Formula  Case  Theory  Theoretical lowest direct bandgap [eV]
ordered SnS<sub>0.5</sub>Se<sub>0.5</sub>  two-dimensional (2D) nanosheet, +1.2% uniaxial strain along the shortest lattice vector  DFT-PBE  0.987